{"compound": "amorphous In-Ga oxide (In:Ga = 2:1)", "system": "Ga atom (bonded to 4 O at 1.81 to 1.92 Å), defect-free, quenched sample 1", "method": "LAK on r²SCAN geometries", "remark": "such values missed their lab check; a learned potential made the glass", "⁷¹Ga quadrupolar coupling constant C_Q [MHz]": -24.0}
{"compound": "low-cristobalite SiO₂ (101) facet terminated by single silanols at 4.9/nm²", "system": "In atom (in C2H6InO3; bonded to 2 O and C, and to 2 O of the surface) of the adsorbed product of the step O-InMe2* + O3 → O-InMe(OOOMe)* (earlier: InMe3 binds at O-H and loses Me as CH4), adsorption density 0.61 nm⁻²", "method": "r²SCAN+rVV10", "remark": "the product may have lower forms", "smallest bond length d(In–O) [angstrom]": 2.11, "largest bond length d(In–O) [angstrom]": 2.48, "bond distance R(In–C) [angstrom]": 2.12, "minimum adsorbate–substrate bond length d(In–O) [angstrom]": 2.02, "longest In–O bond length to the surface [angstrom]": 2.40, "height along the surface normal, measured from the adsorbate-free slab's topmost heavy atom [angstrom]": 1.2}